Calculations on Sn2ZnCdTe4 (space group P3m1, no. 156) (2 + 2 superlattice) with optPBE-vdW yield a formation enthalpy of -0.2 eV atom⁻¹. Calculations on Mn4Al2InGa (space group P4/mmm) (1 + 1 superlattice) with r2SCAN (remark: doubtful) yield a formation enthalpy of -0.2 eV atom⁻¹. Calculations on CuNiZn2Ge (space group P2/m) (1 + 1 superlattice) with r2SCAN yield a formation enthalpy of -0.1 eV atom⁻¹. Calculations on RbScSe2 (space group R3m, no. 160) with revTPSS (remark: doubtful: it includes the strain energy of another functional's geometry) yield a formation enthalpy of -1.7 eV atom⁻¹. With r2SCAN, we obtain for TaFe4Zn (space group F-43m, no. 216) (remark: doubtful) a formation enthalpy of 0.0 eV atom⁻¹. With SCAN+rVV10, we obtain for SrCuO2 (space group Cmcm) (remark: doubtful: it includes the strain energy of another functional's geometry) a formation enthalpy of -2.0 eV atom⁻¹. Calculations on MoCo2Al3 (space group P4/mmm) with SevenNet-l3i5 (machine-learned potential) yield a formation enthalpy of -0.4 eV atom⁻¹. Calculations on Rh2PtTi2Al2 (space group P21/m, no. 11) (2 + 2 superlattice) with HSE06 yield a formation enthalpy of -1.0 eV atom⁻¹. With PBEsol, we obtain for ordered AlSb0.5As0.5 (space group P-6m2, no. 187) (3 + 3 superlattice) a formation enthalpy of -0.1 eV atom⁻¹. With PBEsol, we obtain for HfNi4Hg (space group F-43m, no. 216) a formation enthalpy of -0.4 eV atom⁻¹. Calculations on CsKBa2Sb2 (space group P-6m2, no. 187) (2 + 2 superlattice) with PET-OMAD-S+D3(BJ) (machine-learned potential) yield a formation enthalpy of -0.9 eV atom⁻¹. Calculations on CaTlSeBr (space group R3m, no. 160) with RPA@r2SCAN yield a formation enthalpy of -1.6 eV atom⁻¹. Calculations on SrZrAs2 (space group P63/mmc, no. 194) with SevenNet-0 (machine-learned potential) yield a formation enthalpy of -1.1 eV atom⁻¹. Calculations on FeCoSi (space group Pnma, no. 62) with optPBE-vdW (remark: doubtful: it includes the strain energy of another functional's geometry) yield a formation enthalpy of -0.3 eV atom⁻¹. Calculations on Mo4IrRhCo2 (space group P4/mmm, no. 123) (1 + 1 superlattice) with r2SCAN yield a formation enthalpy of 0.0 eV atom⁻¹. With r2SCAN, we obtain for Ca2Ga4SnGe (space group Cmmm) a formation enthalpy of -0.3 eV atom⁻¹. Calculations on scandium orthoniobate (space group P21212, no. 18) with PBEsol yield a formation enthalpy of -3.1 eV atom⁻¹. With SevenNet-l3i5 (machine-learned potential), we obtain for V2RuPt (space group Pmmm, no. 47) (2 + 2 superlattice) a formation enthalpy of -0.3 eV atom⁻¹. Calculations on D022 VNi3 (space group I4/mmm) with RPA@PBEsol (remark: doubtful: it includes the strain energy of another functional's geometry) yield a formation enthalpy of -0.2 eV atom⁻¹. Calculations on Sc3Ru2Co (space group P4/mmm, no. 123) with AM05 (remark: doubtful: it includes the strain energy of another functional's geometry) yield a formation enthalpy of -0.4 eV atom⁻¹. Calculations on Mg2Ag2AsP (space group P4/nmm, no. 129) (2 + 2 superlattice) with HSE06 yield a formation enthalpy of -0.3 eV atom⁻¹. Calculations on YScN2 (space group P4/mmm) (1 + 1 superlattice) with vdW-DF-cx yield a formation enthalpy of -2.2 eV atom⁻¹. Calculations on A15 V3Al with HSE06 (remark: doubtful: it includes the strain energy of another functional's geometry) yield a formation enthalpy of -0.2 eV atom⁻¹. With PET-OMAD-S+D3(BJ) (machine-learned potential), we obtain for BaSrCa4SeTe5 (space group C2/m) (2 + 2 superlattice) a formation enthalpy of -1.8 eV atom⁻¹.